harmonic transition-state theory on RPBE//rev-vdW-DF2 run on C2H2* → 2 CH* on O-precovered Ru(0001) (3.9 O/nm²), 1.02 nm² cell (remark: any barrier to entering the layer is left out) finished: log10 of the reaction probability per collision from the gas (300 °C, if the layer doesn't block it) = 0.0